Compound; Space group; Functional; Shortest distance from Ta to its first shell of neighbours [Å]; Longest distance from Ta to its first shell of neighbours [Å]
monoclinic Mo3 Ta1 W1; Cm; r2SCAN; 2.767; 2.780